Computed values

Compound, Space group, System, Functional, Remark, Diffusion barrier in the (001) plane without zero-point correction [eV], ZPE-corrected diffusion barrier in the (001) plane [eV]
Ru2Al3, I4/mmm, P hopping between interstitial positions, r²SCAN, not checked against measurements, 1.24, 1.22
NbAl3, I4/mmm, P hopping between interstitial positions, r²SCAN, not checked against measurements, 0.70, 0.68